First-principles data

Within MACE-MPA-0 (machine-learned potential), Pb₆SeSTe₄ (Cmmm) (remark: doubtful: the cell and its end members may not have kept one structure) is found to have an excess enthalpy over a mechanical mixture of I4/mmm Pb$_3$SeTe$_2$ and I4/mmm Pb$_3$STe$_2$ of 0.365 meV per atom.